Computed values

With HSE06 on r2SCAN geometries, we obtain for a Zn atom (bonded to 4 O; 3.10 Å from the defect) at interstitial H (charge -1; as a hydroxyl; nearest metals Zn at 2.5 Å, In at 2.7 Å, In at 2.7 Å, Zn at 3.1 Å and In at 3.3 Å) in amorphous InGaZnO4 of low density (5.24 g/cm³) (remark: such values missed their lab check; a learned potential made the glass; it may ionize in a larger cell; metals trap two of the electrons, and in HSE06 such forms are almost never as stable as charge +1; includes a lasting rearrangement of the glass) a ⁶⁷Zn quadrupole coupling C_Q (eQV_zz/h) of 22.6 MHz.

With transition-state theory on ωB97M-V//r2SCAN+rVV10, we obtain for the reaction OH* + APTES → C9H22NO3Si* + H2O (APTES = (3-aminopropyl)triethoxysilane) on methylated a-SiO2 representing SiOCH, with surface densities of 2.8 nm⁻² for Si-CH3 and 1.4 nm⁻² for OH (1.45 nm² cell, gas at 10 Pa) (remark: r2SCAN+rVV10 missed its lab check on sticking probabilities; one patch of a glass that a learned potential made; the slab may have a lower form; with estimated vibrations) a log10(k/s⁻¹) from the adsorbed state at 250 °C of -5.1.